DFT results

A Ga atom (bonded to 4 O; 3.50 Å from the defect) at an O vacancy holding one H (charge -1; as H on metal; the missing O was bonded to 2 In and 1 Ga; nearest metals In at 1.6 Å, In at 2.0 Å, In at 2.9 Å, In at 3.5 Å and Ga at 3.5 Å) in amorphous InGaZnO4 of low density (5.24 g/cm³) was studied in HSE06 on r2SCAN geometries (remark: such values missed their lab check; a learned potential made the glass; metals trap two of the electrons, and in HSE06 such forms are almost never as stable as charge +1), where its ⁷¹Ga quadrupolar coupling constant C_Q equals -17.0 MHz.